Computed values

crystal & system & functional & remark & energetically favored charge state with the Fermi level at the top of the valence band of amorphous InGaZn₄O₇ [e] & charge state of lowest formation energy at the conduction band minimum of amorphous InGaZn₄O₇ [e] \\
\hline
an O vacancy with added N near the interface of amorphous Al2O3 on amorphous InGaZn4O7 & 1.9 Å into the amorphous Al2O3 from interface 1 & HSE & one site in one model; shallow levels aren't counted; includes a wider rearrangement of the stack & 4 & -1 \\